First-principles data

With r²SCAN, we obtain for Ba<sub>2</sub>Zn<sub>3</sub> (Immm) an elastic constant (C44) of 7.9 GPa, an elastic constant (C55) of 2.0 GPa and an elastic constant (C66) of 22.0 GPa.

Calculations on KGaCl<sub>4</sub> (Pnna) with r2SCAN+rVV10 yield a nearest neighbours (Ga–Cl) of 2.19 Å and a nearest neighbours (K–Cl) of 3.18 Å.